| formula | space group | measured | method | average linear thermal expansion coefficient at 200 K [×10⁻⁶ K⁻¹] | average linear thermal expansion coefficient at room temperature [×10⁻⁶ K⁻¹] | average linear thermal expansion coefficient at 400 K [×10⁻⁶ K⁻¹] | average linear thermal expansion coefficient at 500 K [×10⁻⁶ K⁻¹] | average linear thermal expansion coefficient at 700 K [×10⁻⁶ K⁻¹] |
|---|---|---|---|---|---|---|---|---|
| α-cristobalite SiO2 | P41212 | linear thermal expansion coefficient = 12.5 10⁻⁶/K (α-cristobalite, 293 to 373 K) | r²SCAN | 7.3 | 10.1 | 11.6 | 12.5 | 13.3 |